{"compound": "a Si dangling bond (backed by three C) near the interface of SiO2 on 4H-SiC(11-20)", "system": "0.8 Å into the 4H-SiC from interface 2, total charge +1, reaction: Si-H → bare Si + H in a nearby bond", "method": "HSE06", "remark": "one path at one site in one model; this method missed its lab check", "energy of the transition state relative to the final state [eV]": 0.35}
{"compound": "HfZrO4", "space_group": "Pc", "system": "Si on Hf's site, an ordered alloy, in its lowest form at each charge", "method": "HSE06", "remark": "the supercell may bias an open shell's anisotropy; not checked against measurements", "lowest principal elastic dipole moment at charge -1 and EF = Ev (positive sign: defect expands the lattice) [eV]": 2.5, "intermediate principal value of the elastic dipole tensor (positive = expansive) for charge state -1, Fermi level at the VBM [eV]": 4.3, "elastic dipole tensor, max. principal value (q = -1, EF at VBM, > 0 for expansion) [eV]": 6.9}
{"compound": "gas-phase ion-pair formation e⁻ + Al(iPr)Cl2 → AlCl2⁻ + iPr⁺ + e⁻", "method": "PBE0-D3(BJ)//ωB97X-D3(BJ)", "remark": "not checked against measurements", "thermodynamic threshold (T = 0 K) [eV]": 8.09}
{"compound": "interfacial B at coincident Mo(001)/TiN(001)", "system": "minimum-energy interstitial site, 1 solute atom/0.79 nm², supercell matching 8:9 surface cells, rotation θ = 45°, ε(TiN) = -0.7%, -0.7%", "method": "r²SCAN", "remark": "not checked against measurements; an idealized interface, with no sites tried inside the TiN", "ΔE_seg from a bulk Mo interstitial site (negative = attractive) [eV]": -2.80}